Simulation summary

When BaCoNiO5Sr [No. 47] is calculated with GGA-PBE, the average bond length from Ba to its 10 closest atoms is 2.770 Å.